Calculations on the ruthenium interstitial (Ruᵢ) in tetragonal lead(II) titanate with DD-RSH-CAM (remark: a lower state may be missing; a further charge may be stable; this method missed its lab check) yield a q_max (stable charge states) of 4 e and a lowest stable charge state of 0.00 e.
With DD-RSH-CAM, we obtain for a carbon-on-tungsten substitution (C_W) in tungstia in P2₁/c, #14 a q_max (stable charge states) of 2 e and a lowest stable charge state of -2 e.
Calculations on C on Al's site in GaAl7N8 in Cm (an ordered alloy, on the 4b site with 4 N neighbours at a mean 1.89 Å) with r2SCAN with HSE06 band edges (remark: this method missed its lab check) yield a q_max (stable charge states) of 1 e and a lowest stable charge state of -1 e.
With DD-RSH-CAM, we obtain for a copper-on-silicon substitution (Cu_Si) in 3C-carborundum (remark: this method missed its lab check) a q_max (stable charge states) of 1 e and a lowest stable charge state of -2 e.